Simulation summary

When a surface Hf atom (bonded to 4 F and 4 O; 2.2 Å below the adsorbate-free surface's top heavy atom; one of 2 alike) beside intact adsorbed TiCl4 on fluorinated m-HfO2(-111) slab with 18.3 F atoms per nm² of surface (θ = 0.76 nm⁻²) is calculated with PBEsol ΔSCF on r2SCAN+rVV10 geometries (remark: its lab check passed, but had no case like this; the surface is metastable, as it has a lower form; partly dissociated, with a bond stretched by over 18%; its calibration, in a metal, may not carry over; a bond of the surface opens; less sure for a transition metal in a compound), the Hf 4f7/2 BE (vs. E_vac of the adsorbate-free surface, one-point calibration to experiment) is 24.21 eV.